Relaxed structures from a DFT study of PH3 adsorbed on fluorinated MgO(111), with 13.1 bridging F per nm²

They can include metastable forms and reference structures, such as a clean host or a free molecule. Learned potentials proposed many of the starting structures, and made any amorphous part.

A slab (F24H3Mg36O24P), relaxed in r2SCAN+rVV10 with the first 24 atoms held:
88
Lattice="10.2758 0 0 -5.1379 8.8991 0 0 0 24" pbc="T T F"
F 3.424 0.003 5
F 8.561 0.003 5
F 0.855 1.486 5
F 5.992 1.486 5
F -1.715 2.969 5
F 3.424 2.969 5
F 0.855 4.452 5
F 5.992 4.452 5
F -1.714 5.936 5
F 3.424 5.936 5
F -4.283 7.419 5
F 0.855 7.419 5
Mg -0.002 0.003 5.961
Mg 5.136 0.003 5.961
Mg 2.567 1.486 5.961
Mg 7.705 1.486 5.961
Mg -0.002 2.969 5.961
Mg 5.136 2.969 5.961
Mg -2.571 4.452 5.961
Mg 2.567 4.452 5.961
Mg -0.002 5.936 5.961
Mg 5.136 5.936 5.961
Mg -2.571 7.419 5.961
Mg 2.567 7.419 5.961
O 1.711 0.003 7.177
O 6.849 0.003 7.177
O -0.858 1.486 7.177
O 4.28 1.486 7.177
O 1.711 2.969 7.177
O 6.849 2.969 7.177
O -0.858 4.452 7.177
O 4.279 4.452 7.177
O -3.427 5.936 7.177
O 1.711 5.936 7.177
O -0.858 7.419 7.177
O 4.28 7.419 7.177
Mg 3.424 0.003 8.39
Mg 8.561 0.003 8.387
Mg 0.855 1.486 8.389
Mg 5.992 1.486 8.389
Mg -1.714 2.969 8.388
Mg 3.423 2.969 8.389
Mg 0.854 4.452 8.389
Mg 5.992 4.452 8.387
Mg -1.714 5.936 8.388
Mg 3.423 5.935 8.387
Mg -4.283 7.419 8.388
Mg 0.854 7.419 8.389
O -0.002 0.003 9.6
O 5.137 0.003 9.6
O 2.567 1.487 9.601
O 7.705 1.486 9.6
O -0.002 2.97 9.6
O 5.136 2.97 9.6
O -2.571 4.452 9.599
O 2.567 4.453 9.6
O -0.002 5.935 9.6
O 5.136 5.935 9.598
O -2.571 7.418 9.6
O 2.567 7.419 9.599
Mg 1.713 0.004 10.819
Mg 6.848 0.003 10.816
Mg -0.859 1.486 10.813
Mg 4.28 1.487 10.818
Mg 1.711 2.969 10.817
Mg 6.849 2.97 10.816
Mg -0.858 4.452 10.816
Mg 4.28 4.453 10.815
Mg -3.426 5.934 10.812
Mg 1.711 5.935 10.816
Mg -0.858 7.418 10.819
Mg 4.277 7.418 10.809
F 3.426 0.003 11.772
F 8.562 0.002 11.777
F 0.851 1.487 11.776
F 5.994 1.487 11.776
F -1.715 2.969 11.777
F 3.424 2.971 11.776
F 0.854 4.452 11.777
F 5.993 4.454 11.777
F -1.716 5.934 11.776
F 3.425 5.937 11.777
F 0.856 7.418 11.776
F 5.988 7.415 11.77
H 4.912 8.674 14.231
H 5.731 6.834 14.651
P -4.151 8.19 14.787
H -4.637 8.278 16.118

A slab (F24H3Mg36O24P), relaxed in r2SCAN+rVV10 with the first 24 atoms held:
88
Lattice="10.2758 0 0 -5.1379 8.8991 0 0 0 24" pbc="T T F"
F 3.424 0.003 5
F 8.561 0.003 5
F 0.855 1.486 5
F 5.992 1.486 5
F -1.715 2.969 5
F 3.424 2.969 5
F 0.855 4.452 5
F 5.992 4.452 5
F -1.714 5.936 5
F 3.424 5.936 5
F -4.283 7.419 5
F 0.855 7.419 5
Mg -0.002 0.003 5.961
Mg 5.136 0.003 5.961
Mg 2.567 1.486 5.961
Mg 7.705 1.486 5.961
Mg -0.002 2.969 5.961
Mg 5.136 2.969 5.961
Mg -2.571 4.452 5.961
Mg 2.567 4.452 5.961
Mg -0.002 5.936 5.961
Mg 5.136 5.936 5.961
Mg -2.571 7.419 5.961
Mg 2.567 7.419 5.961
O 1.711 0.003 7.177
O 6.849 0.003 7.177
O -0.858 1.486 7.177
O 4.28 1.486 7.177
O 1.711 2.969 7.177
O 6.849 2.969 7.177
O -0.858 4.452 7.177
O 4.28 4.452 7.177
O -3.427 5.935 7.177
O 1.711 5.936 7.177
O -0.858 7.419 7.177
O 4.28 7.419 7.177
Mg 3.424 0.003 8.39
Mg 8.561 0.003 8.387
Mg 0.855 1.486 8.389
Mg 5.992 1.486 8.389
Mg -1.714 2.969 8.388
Mg 3.423 2.969 8.389
Mg 0.854 4.452 8.389
Mg 5.992 4.452 8.387
Mg -1.714 5.936 8.388
Mg 3.423 5.935 8.387
Mg -4.283 7.419 8.388
Mg 0.854 7.419 8.389
O -0.002 0.003 9.6
O 5.138 0.003 9.599
O 2.567 1.487 9.601
O 7.705 1.486 9.6
O -0.002 2.97 9.6
O 5.137 2.97 9.601
O -2.571 4.452 9.599
O 2.567 4.453 9.6
O -0.002 5.935 9.601
O 5.136 5.935 9.598
O -2.571 7.418 9.6
O 2.567 7.419 9.6
Mg 1.713 0.004 10.821
Mg 6.848 0.003 10.816
Mg -0.859 1.486 10.814
Mg 4.28 1.486 10.818
Mg 1.711 2.969 10.817
Mg 6.849 2.97 10.816
Mg -0.858 4.452 10.816
Mg 4.28 4.453 10.816
Mg -3.426 5.934 10.811
Mg 1.711 5.935 10.816
Mg -0.858 7.418 10.818
Mg 4.278 7.419 10.81
F 3.428 0.002 11.77
F 8.563 0.002 11.778
F 0.85 1.488 11.775
F 5.994 1.487 11.777
F -1.715 2.969 11.777
F 3.424 2.971 11.776
F 0.854 4.453 11.777
F 5.993 4.454 11.777
F -1.716 5.934 11.777
F 3.425 5.937 11.777
F 0.856 7.418 11.777
F 5.989 7.414 11.771
H 5.02 8.616 14.294
H 6.109 6.913 14.685
P -3.949 8.313 14.757
H -4.335 8.383 16.121

A slab (F24H3Mg36O24P), relaxed in r2SCAN+rVV10 with the first 24 atoms held:
88
Lattice="10.2758 0 0 -5.1379 8.8991 0 0 0 24" pbc="T T F"
F 3.424 0.003 5
F 8.561 0.003 5
F 0.855 1.486 5
F 5.992 1.486 5
F -1.715 2.969 5
F 3.424 2.969 5
F 0.855 4.452 5
F 5.992 4.452 5
F -1.714 5.936 5
F 3.424 5.936 5
F -4.283 7.419 5
F 0.855 7.419 5
Mg -0.002 0.003 5.961
Mg 5.136 0.003 5.961
Mg 2.567 1.486 5.961
Mg 7.705 1.486 5.961
Mg -0.002 2.969 5.961
Mg 5.136 2.969 5.961
Mg -2.571 4.452 5.961
Mg 2.567 4.452 5.961
Mg -0.002 5.936 5.961
Mg 5.136 5.936 5.961
Mg -2.571 7.419 5.961
Mg 2.567 7.419 5.961
O 1.711 0.003 7.177
O 6.848 0.003 7.177
O -0.858 1.486 7.176
O 4.28 1.486 7.177
O 1.711 2.969 7.177
O 6.849 2.969 7.177
O -0.858 4.452 7.177
O 4.28 4.452 7.177
O -3.427 5.935 7.177
O 1.711 5.936 7.177
O -0.858 7.419 7.177
O 4.279 7.419 7.177
Mg 3.424 0.003 8.389
Mg 8.561 0.002 8.387
Mg 0.855 1.486 8.388
Mg 5.992 1.486 8.389
Mg -1.715 2.97 8.388
Mg 3.424 2.969 8.39
Mg 0.855 4.452 8.389
Mg 5.992 4.452 8.389
Mg -1.714 5.935 8.388
Mg 3.423 5.935 8.389
Mg -4.284 7.418 8.387
Mg 0.854 7.419 8.389
O 5.136 0.003 9.601
O 10.273 0.002 9.598
O 2.567 1.486 9.6
O 7.705 1.486 9.6
O -0.002 2.969 9.599
O 5.137 2.969 9.6
O -2.571 4.452 9.6
O 2.567 4.453 9.6
O -0.002 5.935 9.6
O 5.136 5.936 9.6
O -2.571 7.418 9.599
O 2.567 7.419 9.6
Mg 1.712 0.002 10.81
Mg 6.848 0.002 10.817
Mg 4.279 1.486 10.821
Mg 9.414 1.486 10.81
Mg 1.712 2.971 10.819
Mg 6.848 2.97 10.817
Mg -0.858 4.452 10.816
Mg 4.28 4.453 10.818
Mg -3.427 5.936 10.815
Mg 1.711 5.935 10.817
Mg -0.858 7.418 10.816
Mg 4.28 7.419 10.816
F 3.421 0 11.776
F 8.562 0.004 11.777
F 0.849 1.483 11.769
F 5.994 1.486 11.777
F -1.714 2.968 11.777
F 3.425 2.971 11.772
F 0.853 4.452 11.777
F 5.994 4.454 11.777
F -1.715 5.935 11.777
F 3.424 5.937 11.776
F -4.283 7.42 11.777
F 0.854 7.419 11.777
H -3.721 8.894 14.251
H 0.186 1.602 14.623
P 1.563 1.302 14.786
H 1.386 0.853 16.121
